DFT results

Task: estimate the rVV10 result for tetragonal Mg₂ZrCu₄Ge (P4/mmm).
Answer: DOS near EF (about ±0.2 eV) 0.403 states/eV per atom

Task: estimate the r²SCAN result for Yb2ScInO (P4/mmm).
Answer: DOS near EF (about ±0.2 eV) 0.164 states/eV per atom